DFT results

compound; case; method; remark; result
low-cristobalite SiO2(101) with 4.9 single silanol groups per square nanometre; reaction O-H* + AlMe2Cl → O-AlMeCl* + CH4 (first ligand exchange), surface cell area 1.63 nm²; rev-vdW-DF2//r2SCAN+rVV10; r2SCAN+rVV10 missed its lab check on barriers; "activation energy from the adsorbed state 0.65 eV; ETS relative to separated reactants -0.63 eV; Ea,rev (from adsorbed products) 2.13 eV"
amorphous Ga-Zn-O with Ga:Zn = 1:5; "O atom (bonded to 4 Zn; 2.81 Å from the defect) at an O vacancy holding one H (charge +1; as H on metal; the missing O was bonded to 4 Zn; nearest metals Zn at 1.7 Å, Zn at 2.1 Å, Zn at 2.7 Å, Zn at 2.7 Å and Ga at 3.2 Å)"; r2SCAN; "such values missed their lab check; a learned potential made the glass"; "¹⁷O quadrupole coupling constant (C_Q) 4.92 MHz; EFG asymmetry parameter η 0.06"